Computed values

crystal	space group	system	theory	remark	result
ordered Ba₀.₅Sr₀.₅Te	P4/mmm	(110) face, 6.8 Å film	DFT (r2SCAN)	-	surface energy γ 0.3 J m-2
Na3TeH	P63/mmc	Sb substituting for Te, 1 in 6	DFT (r2SCAN)	-	net μ_spin per cell 1 Bohr magnetons; largest local spin magnetic moment μ_spin 0.268 Bohr magnetons
TaWMoSe6	Cm	-	HSE06+D3(BJ)	doubtful: it includes the strain energy of another functional's geometry	formation energy -0.7 eV per atom
ordered Mg₀.₅Zn₀.₅HfN₂	C2	-	SevenNet-0+D3(BJ) (machine-learned potential)	-	mixing enthalpy with respect to I4̄2d ZnHfN₂ and I4̄2d MgHfN₂ 2.750 meV per atom
Pt3Al	P4/mbm	Cr substituting for Pt (site 1 of 3), 1 in 24	DFT (r2SCAN)	-	unit-cell parameter a 5.488 Å; lattice parameter c 7.835 Å; average nearest-neighbor distance at the 12-coordinate dopant site 2.761 Å; change in cell volume per atom 0.023 %
MgCd3STe3	P3m1	(11-20) surface, 11.1 Å film	r²SCAN+D4+SOC	doubtful: it includes the strain energy of another functional's geometry	surface energy γ 0.3 J m-2
W2ReMoS6Se2	-	sheet	BLYP	doubtful: it includes the strain energy of another functional's geometry	formation energy -0.6 eV per atom
low-temperature orthorhombic NaCN	Pmmn	(001) face, 19.4 Å film	HISS	doubtful: it includes the strain energy of another functional's geometry	surface energy γ 0.5 J m-2
MgCoO3	R-3	(0001) surface, 4.5 Å film	DFT-PBEsol	-	net spin moment 0.2 μB per atom
Mg3WN3	Cmcm	-	DFT (r2SCAN)	-	formation energy -0.8 eV per atom
Al₅Co₂	P6₃/mmc	indium incorporated on the aluminum sublattice (next to 10 Al and 3 Co), 1 in 20	DFT-PBEsol	-	substitutional energy 0.9 eV
gamma′-AlNi₃	-	rhenium incorporated on the nickel sublattice, 1 in 24	PBEsol+DMFT	-	maximum dynamically screened moment of a d shell in the paramagnetic state 0.158 Bohr magnetons; maximum equal-time d-shell moment 1.015 Bohr magnetons